Within r2SCAN+rVV10, InB$_2$N$_2$Sb (P3m1, No. 156) is found to have a calculated density of 5.521 g/cc, a mean nearest-neighbour distance of 1.775 Å, an a of 2.916 Å, a c-axis lattice parameter of 11.69 Å and an average distance from the B site to the atoms in its nearest-neighbour shell of 1.589 Å.